At the r2SCAN meta-GGA level, TcGaSr₂O₆ (space group Fm3̄m, #225) shows a n(O 2p) per atom summed over filled states of 5.1 and a normalized first moment of the occupied O 2p projected density of states about E_F of -3.74 eV. According to r²SCAN+rVV10, Mo₆MgTe₆ (space group C2/m, #12) has a n(Mo 4d) per atom summed over filled states of 5.2, a normalized first moment of the occupied Mo 4d projected density of states about E_F of -3.01 eV, a n(Te 5s) per atom summed over filled states of 1.8, a normalized first moment of the occupied Te 5s projected density of states about E_F of -11.87 eV, a n(Te 5p) per atom summed over filled states of 4.4 and a normalized first moment of the occupied Te 5p projected density of states about E_F of -3.45 eV. According to r2SCAN meta-GGA, In₂NiYb (space group Cmcm, #63) has a n(In 5s) per atom summed over filled states of 1.0, a normalized first moment of the occupied In 5s projected density of states about E_F of -5.98 eV, a n(In 5p) per atom summed over filled states of 2.2 and a normalized first moment of the occupied In 5p projected density of states about E_F of -2.89 eV. According to r2SCAN meta-GGA, HfAgKF₆ (space group P312, #149) has a n(K 3p) per atom summed over filled states of 6.0, an occupied K 3p band centre relative to the VBM of -11.19 eV, a n(Ag 4d) per atom summed over filled states of 10, an occupied Ag 4d band centre relative to the VBM of -0.50 eV, a n(Hf 5d) per atom summed over filled states of 1.4 and an occupied Hf 5d band centre relative to the VBM of -4.65 eV.